Computed values

## beta-tin silicon in No. 141
GGA-PBE results
D(E) averaged from about 0.2 eV below to about 0.2 eV above E_F: 0.356 states/eV per atom
mean magnitude of the group velocity on the Fermi surface: 12.77 10⁵ m/s
direction-averaged Drude plasma frequency: 10.55 eV
free-carrier plasma energy in the ab plane: 10.46 eV
ω_p ∥ c: 10.74 eV
direction-averaged resistivity scaling figure of merit (ρ_0λ): 6.255 10⁻¹⁶ Ω m²

## PbGe in No. 186
rVV10 results
D(E) averaged from about 0.2 eV below to about 0.2 eV above E_F: 0.240 states/eV per atom
mean magnitude of the group velocity on the Fermi surface: 4.901 10⁵ m/s

## TiCrC in R3m
GGA-PBE results
D(E) averaged from about 0.2 eV below to about 0.2 eV above E_F: 0.855 states/eV per atom
mean magnitude of the group velocity on the Fermi surface: 2.288 10⁵ m/s
elastic constant C11: 318.9 GPa
elastic constant C12: 92.20 GPa
elastic constant C13: 138.0 GPa
elastic constant C33: 263.7 GPa

## Fe6ZnSi in No. 10, +0.8% uniaxial strain along [100]
GGA-PBE results
D(E) averaged from about 0.2 eV below to about 0.2 eV above E_F: 0.630 states/eV per atom
spin polarization near the Fermi level: -5.05 %
highest spin magnetic moment among all atomic sites: 2.492 Bohr magnetons
ΔE vs. the undeformed cell: 0.585 meV per atom
uniaxial stress (+ tensile, − compressive): 2.131 GPa

## ordered Ta1.5Nb1.5Ga in No. 25, -3% uniaxial strain along [100]
AM05 results
D(E) averaged from about 0.2 eV below to about 0.2 eV above E_F: 1.198 states/eV per atom

## CeLaSb2Te2 in P4mm, -1.5% uniaxial strain along [100], other dimensions held
GGA-PBEsol results
remark: doubtful
D(E) averaged from about 0.2 eV below to about 0.2 eV above E_F: 1.018 states/eV per atom
spin polarization near the Fermi level: 70.98 %

## Pd3Ni3Mn2N2 in No. 99
GGA-PBE results
D(E) averaged from about 0.2 eV below to about 0.2 eV above E_F: 0.664 states/eV per atom
spin polarization near the Fermi level: -42.38 %
highest spin magnetic moment among all atomic sites: 4.188 Bohr magnetons

## titanium nitride
SCAN results
D(E) averaged from about 0.2 eV below to about 0.2 eV above E_F: 0.404 states/eV per atom
mean magnitude of the group velocity on the Fermi surface: 7.397 10⁵ m/s

## CdSiN2 in No. 187, on the lattice of ZnSiN2
r2SCAN+D3(BJ) results
D(E) averaged from about 0.2 eV below to about 0.2 eV above E_F: 0.330 states/eV per atom
mean magnitude of the group velocity on the Fermi surface: 3.911 10⁵ m/s

## Mn5FeSn2 in No. 38, +2% uniaxial strain along [010], other dimensions held
GGA-PBEsol results
D(E) averaged from about 0.2 eV below to about 0.2 eV above E_F: 0.822 states/eV per atom
spin polarization near the Fermi level: 18.45 %
highest spin magnetic moment among all atomic sites: 1.671 Bohr magnetons
ΔE vs. the undeformed cell: 4.357 meV per atom
uniaxial stress (+ tensile, − compressive): 5.025 GPa

## PbSiGe2 in P-4m2, +4.5% shear strain between [100] and [001]
GGA-PBE results
D(E) averaged from about 0.2 eV below to about 0.2 eV above E_F: 0.096 states/eV per atom

## AuSn4 in No. 68, on the lattice of PdSn4
r²SCAN results
D(E) averaged from about 0.2 eV below to about 0.2 eV above E_F: 0.386 states/eV per atom

## TiSTe, isolated sheet, +3% biaxial strain in its plane
GGA-PBEsol results
remark: doubtful
D(E) averaged from about 0.2 eV below to about 0.2 eV above E_F: 0.336 states/eV per atom

## BiP3Se2Te4 in No. 44
revPBE results
D(E) averaged from about 0.2 eV below to about 0.2 eV above E_F: 0.488 states/eV per atom

## TiNbGe2Si2 in No. 5, +0.75% shear strain between [100] and [010]
GGA-PBE results
D(E) averaged from about 0.2 eV below to about 0.2 eV above E_F: 0.295 states/eV per atom
ΔE vs. the undeformed cell: 0.266 meV per atom
tangential stress: 0.752 GPa

## RuCoNi2 in No. 187
TPSS results
D(E) averaged from about 0.2 eV below to about 0.2 eV above E_F: 1.330 states/eV per atom
mean magnitude of the group velocity on the Fermi surface: 2.579 10⁵ m/s
spin polarization near the Fermi level: -34.91 %
highest spin magnetic moment among all atomic sites: 1.780 Bohr magnetons

## PbSi4C3Ge2 in P3m1, on the lattice of SnSi4C3Ge2
GGA-PBEsol results
D(E) averaged from about 0.2 eV below to about 0.2 eV above E_F: 0.199 states/eV per atom

## CuZnO2 in Cm
BLYP results
D(E) averaged from about 0.2 eV below to about 0.2 eV above E_F: 0.804 states/eV per atom
highest spin magnetic moment among all atomic sites: 0.005 Bohr magnetons

## Ca6BiPbN2 in No. 225
r2SCAN+SOC results
D(E) averaged from about 0.2 eV below to about 0.2 eV above E_F: 0.411 states/eV per atom

## ordered NiGe0.25Si0.75 in No. 6
GGA-PBEsol results
D(E) averaged from about 0.2 eV below to about 0.2 eV above E_F: 0.275 states/eV per atom

## Si2CGe in No. 156, +2% biaxial strain in the (10-10) plane, other dimensions held
GGA-PBE results
D(E) averaged from about 0.2 eV below to about 0.2 eV above E_F: 0.241 states/eV per atom
mean in-plane stress σ_∥ (positive = tensile): 4.891 GPa

## LiTiO3 in No. 99
r2SCAN+rVV10 results
D(E) averaged from about 0.2 eV below to about 0.2 eV above E_F: 0.478 states/eV per atom

## TiWO4 in No. 65
r²SCAN results
remark: doubtful: the average over energy may be far from the value at the Fermi level itself, and can even change the other way
D(E) averaged from about 0.2 eV below to about 0.2 eV above E_F: 0.609 states/eV per atom

## HfZrCo6B in No. 99, -3.6% biaxial strain in the (100) plane
WC results
D(E) averaged from about 0.2 eV below to about 0.2 eV above E_F: 0.780 states/eV per atom
spin polarization near the Fermi level: -47.53 %
highest spin magnetic moment among all atomic sites: 0.764 Bohr magnetons